DFT results

compound  space group  functional  heat of formation [eV/atom]
Ni2ZrTe3  P2_1/m  r²SCAN+rVV10  -0.6
KBaNbS4  Pnma  r²SCAN+rVV10  -1.7